Simulation summary

r2SCAN+rVV10 predicts that Ba₂CdSbP (P2₁/m) has an average Bader volume of Ba of 30.6 Å3, an average Bader volume of Cd of 27.4 Å3, an average Bader volume of Sb of 51.8 Å3 and an average Bader volume of P of 36.6 Å3.
HSE06 gives delafossite AgCrO2 (R-3m) a magnitude of the largest Cr magnetic moment within atomic spheres of 2.49 Bohr magnetons.
r2SCAN+U gives CaFeAs₂O₇ (P2₁/c) an electron mass in a direction 13° away from the perpendicular to the b–c plane of 0.45 m_0, an effective mass of electrons at an angle of 13° to the crystallographic c axis of 0.49 m_0 and an effective electron mass in the b direction of 0.53 m_0.
HSE06 predicts that Na₃PaF₈ (Pm3̄m) has a theoretical electronic band gap of 6.62 eV.
r2SCAN gives Ba₂IrO₃ (Immm) a reflectance at 450 nm of 17 %, a reflectance at 550 nm of 32 %, a reflectance at 633 nm of 43 % and a reflectance at 650 nm of 43 %.
r2SCAN+rVV10 gives Na₅AuSe₁₂ (P2₁) a 5d-projected electron count per Au site in the occupied bands of 9.4, a centroid of the occupied Au 5d PDOS (E_VBM = 0) of -4.53 eV, a 4p-projected electron count per Se site in the occupied bands of 4.4 and a centroid of the occupied Se 4p PDOS (E_VBM = 0) of -2.71 eV.
r2SCAN+rVV10 shifted to the HSE06 gap gives Rb₃PaPu₃S₈ (R3̄m) a theoretical absorption onset relative to the band gap of 0.00 eV, an optical absorption edge at 10 μm⁻¹ (direct transitions only) of 1.68 eV, a direct absorption coefficient at 589 nm of 0.58 per μm and a maximum theoretical PV efficiency for a 0.5-micrometer-thick absorber (direct absorption only) of 27.3 %.
r2SCAN+rVV10 predicts that C32H34 (P-1) has a me* of 7.60 m_0.
r2SCAN predicts that ErMgSn (I4/mmm) has a mean atoms-in-molecules (AIM) charge on Er of 1.44 e, a mean atoms-in-molecules (AIM) charge on Mg of 1.19 e and a mean atoms-in-molecules (AIM) charge on Sn of -2.57 e.
r2SCAN predicts that YMg4Ag (P-62m) has a DOS at EF of 0.63 per eV per atom.
r2SCAN predicts that YFeRhGe₂ (I4̄m2) has a modulus of rigidity of 48.6 GPa, a modulus of elasticity of 129 GPa, a Poisson ratio (ν) of 0.33, a density of 7.58 g cm⁻³, a bulk modulus −V(∂P/∂V) of 127 GPa and a Ranganathan–Ostoja-Starzewski anisotropy index of 0.11.
r2SCAN+rVV10 predicts that Ag3CuCl8 (C2/m) has an average volume per atom of 23.3 Å³ per atom.